## Ruddlesden-Popper SrLa2Al2O7, (101) facet, outermost layer a half layer of Sr, subsurface O, from the bulk band edges
HSE results
electron affinity: 0.12 eV

## RbIn5S8 [C2/m], Ba(Rb)
r2SCAN with HSE06 band edges results
transition level above valence band (+1/0): 2.33 eV
transition level below conduction band (+1/0): 0.01 eV

## ZrHSeBr [R3m]
r2SCAN+rVV10 results
energy above hull: 0.0 meV/atom
cohesive energy: 4.46 eV/atom
density: 5.46 g/cm³

## Ta2Ni3S8 [Pbam], Ni(Ta)
HSE results
transition level above valence band (0/-1): 0.91 eV
transition level below conduction band (0/-1): 0.18 eV